HSE06 on r2SCAN+rVV10 geometries run on perovskite-phase CaHfO3, (001) epilayer with -3% biaxial strain, sp. gr. P21/m (remark: not checked against measurements) finished: theoretical band gap = 6.1 eV
scalar-relativistic r2SCAN run on isolated system of one neutral manganese atom and one neutral indium atom, pair energy minus the sum of the isolated-atom energies, lowest state found (remark: not checked against measurements) finished: interaction energy (1.3 Å apart) = 44.45 eV, interaction energy (1.4 Å apart) = 29.53 eV, interaction energy (1.5 Å apart) = 19.09 eV, interaction energy (1.6 Å apart) = 12.25 eV, interaction energy (1.8 Å apart) = 4.740 eV, interaction energy (2 Å apart) = 1.473 eV
B2GP-PLYP-D3(BJ)//ωB97X-D3(BJ) run on gaseous Si(NMe2)(OMe), name: (dimethylamido)(methoxo)silicon (remark: not checked against measurements) finished: vertical ionization energy = 8.49 eV, adiabatic ionization energy = 7.93 eV
RPBE + Boltzmann transport run on CaCu4In (F-43m, no. 216) (remark: the same calculation in r2SCAN missed its lab check) finished: phonon-limited resistivity at 295 K = 15.2 μΩ cm, phonon-limited resistivity at 373 K = 19.1 μΩ cm, phonon-limited resistivity at 673 K = 34.7 μΩ cm
r2SCAN+rVV10 run on GaCl3 on unpassivated, bare Ru(0001), molecularly adsorbed at 0.99 per nm² (remark: at best metastable, as a reacted form is lower in r2SCAN+rVV10) finished: deformation energy of the surface = 0.30 eV, deformation energy of the adsorbate = 0.98 eV, interaction energy of the deformed adsorbate and surface = -4.04 eV, nonlocal dispersion term of the adsorption energy = -0.63 eV, zero-point energy change on adsorption = 0.01 eV, highest harmonic wavenumber of the adsorbate = 333 cm-1
r²SCAN run on amorphous multicomponent oxide with In, Ga and Zn cations in a mole ratio of 3:1:1, O atom (bonded to 2 Ga and 1 Zn; 3.98 Å from the defect) at interstitial H (charge +1; as a hydroxyl; nearest metals In at 2.4 Å, In at 2.5 Å, In at 2.6 Å, Ga at 3.1 Å and In at 3.1 Å) (remark: not checked against measurements; a learned potential made the glass; without the cell's charged background, about 0.2 eV higher per unit of positive charge; with the core hole its sign may differ) finished: initial-state O 1s binding-energy shift (relative to its element's mean in the defect-free film) = 0.34 eV, initial-state O 1s binding-energy shift (relative to the same atom without the defect) = 0.02 eV
r²SCAN run on low-density a-InGaZnO4 (ρ = 5.53 g/cm³), In atom (bonded to 6 O; to 5 O without the defect; 2.68 Å from the defect) at interstitial H (charge +1; as a hydroxyl; nearest metals In at 2.6 Å, In at 2.6 Å, In at 2.7 Å, Ga at 2.8 Å and Ga at 2.8 Å) (remark: not checked against measurements; a learned potential made the glass; includes a lasting rearrangement of the glass; without the cell's charged background, about 0.2 eV higher per unit of positive charge; with the core hole its sign may differ) finished: initial-state In 1s binding-energy shift (relative to its element's mean in the defect-free film) = 0.05 eV, initial-state In 1s binding-energy shift (relative to the same atom without the defect) = 0.02 eV
PBEsol ΔSCF on r2SCAN geometries run on amorphous HfO2 between Ti3AlC(001) electrodes, C atom (bonded to 5 Ti at 2.06 to 2.10 Å and 1 Al at 2.07 Å; bonded to the added Al; 1.9 Å into the electrode from the electrode's outer plane) at Al on Ti's site (in the electrode's outer plane) in a stack (remark: atoms' shifts narrowly missed their lab check; one small model of the interface; the stack's own moments are left out) finished: core-level C 1s binding-energy shift (relative to the same atom without the defect) = 0.07 eV, initial-state part of the C 1s shift (relative to the same atom without the defect) = 0.10 eV, final-state (screening) part of the C 1s shift (relative to the same atom without the defect) = -0.03 eV
r2SCAN ΔSCF on r2SCAN+rVV10 geometries run on Rh(111) (clean surface), F atom (bonded to 3 Rh of the surface) of reacted SF6 (split into F3S (on Rh) and 3 × F (on Rh)), at a coverage of 1.01/nm² (remark: its lab check passed, but had no case like this; other products may be lower) finished: core-level F 1s binding energy (from the Fermi level, calibrated to one measured line) = 682.69 eV
GGA-PBEsol run on Ir6 cluster adsorbed on clean MgO(100), lowest-energy geometry found, no chemical reaction with the support (remark: the same calculation in r2SCAN+rVV10 missed its lab check) finished: binding energy per atom against isolated adatoms (positive if bound) = 3.17 eV, energy per atom relative to the bulk metal = 2.80 eV, binding energy per atom against free atoms (positive if bound) = 5.58 eV, energy to split into adsorbed clusters of 4 and 2 atoms = 5.55 eV, energy to split into adsorbed clusters of 3 and 3 atoms = 5.82 eV
RPBE//rev-vdW-DF2 run on (10-12) Ni2Al3 surface (P-3m1, no. 164), outer planes as cut: AlNi/Al/AlNi/AlNi at depths of 0.0/0.7/1.5/2.0 Å, axes: 4.0 × 4.0 × 4.9 Å (remark: not checked against measurements) finished: surface energy = 2.0 J/m2
HSE run on ordered inverse spinel zinc orthostannate (P4122, no. 91), Y_Zn center, 4c Wyckoff site, 4 O neighbors, mean distance 1.99 Å finished: distance from the Y atom to its nearest neighbour, O (charge +1) = 2.10 Å, displacement of the Y atom from the lattice site (charge +1) = 0.02 Å
ωB97M-V without VV10//ωB97X-D3(BJ) run on gaseous MoF2, name: molybdenum difluoride (remark: not checked against measurements) finished: mean static electronic polarizability = 6.54 Å³
transition-state theory on r2SCAN+rVV10 run on bare Co(0001) slab, tricarbonyl(trimethylenemethane)ruthenium adsorbed on a full inhibitor layer of aniline (bound by aniline → C6H6N* + ½ H2; 2.0 per nm²), less one molecule per cell,, A = 1.47 nm² per cell (remark: not checked against measurements; with estimated vibrations) finished: Arrhenius activation energy of molecular desorption (250 °C) = 0.69 eV, log10 of the prefactor of molecular desorption in s⁻¹ (250 °C) = 18.2, log10 of the rate constant of molecular desorption in s⁻¹ (150 °C) = 10.0, log10 of the rate constant of molecular desorption in s⁻¹ (250 °C) = 11.6, log10 of the rate constant of molecular desorption in s⁻¹ (350 °C) = 12.6
harmonic transition-state theory on rev-vdW-DF2 run on surface step IrCl3* + Si* → IrCl2* + SiCl* on the (111) face of iridium (remark: this method missed its lab check on barriers; a bond is so stretched that an adsorbate may be little more than its pieces; the barrier may be too low, as DFT didn't follow the whole path) finished: log10 of the backward rate constant in s⁻¹ (300 °C, per site at unit coverages) = 3.9
optB88-vdW//rev-vdW-DF2 run on Ti(N(CH3)2)2Cl2 adsorbed on Si-terminated C54-TiSi2(111) (remark: the same calculation in rev-vdW-DF2 missed its lab check) finished: adsorption energy (negative if bound) = -1.83 eV, formation energy (against Ti(s), CH4(g), NH3(g), HCl(g) and H2(g)) = -2.09 eV